Simulation summary

r2SCAN gives monoclinic Ge4NbTa2VZr4 in C2/m a density of states within about 0.4 eV of the Fermi level of 0.513 states/eV per atom and an energy of mixing from Zr2TaNbGe2 and Zr2TaVGe2 in the Immm structure of 8.247 meV/atom.

r2SCAN predicts that an Au(Cu) center in hexagonal CuLaNi4 in P-6m2 (1/6 substitution) has a density of states within about 0.4 eV of the Fermi level of 0.774 states/eV per atom, a spin polarisation near the Fermi level of -44.10 % and a largest spin moment on one atom of 0.354 μB.

HSE06 gives orthorhombic Al3HfPt3Zr2 in Amm2 (remark: doubtful: the cells may differ in a second way, such as a distortion that only some of them made, so their differences needn't come from the stated change) a density of states within about 0.4 eV of the Fermi level of 0.494 states/eV per atom.

PBEsol predicts that Li substituting for Ni in Fe2Co3Pt2Ni in C2 (1 in 4) has a density of states within about 0.4 eV of the Fermi level of 1.000 states/eV per atom, a spin polarisation near the Fermi level of -38.95 %, a net spin moment of the cell of 46.7 μB and a largest spin moment on one atom of 2.843 μB.

PBEsol gives a Si(Sb) center in hexagonal Au2Sb in P63/mmc (1/8 substitution) a density of states within about 0.4 eV of the Fermi level of 0.355 states/eV per atom.

LDA gives a N(i)^0 center in tetragonal Al4Co2NiRu in P4/mmm (periodic cell with 32 atoms) a density of states within about 0.4 eV of the Fermi level of 0.456 states/eV per atom.

HSE06 gives a Rb(Ba) center in cubic Ba2O6RuSc in Fm-3m (1/6 substitution) (remark: not the ground state) a density of states within about 0.4 eV of the Fermi level of 0.094 states/eV per atom, a spin polarisation near the Fermi level of 98.32 %, a net spin moment of the cell of 8 μB and a largest spin moment on one atom of 1.796 μB.

OFR2 predicts that monoclinic BiPt16Sb in C2/m has a density of states within about 0.4 eV of the Fermi level of 0.987 states/eV per atom.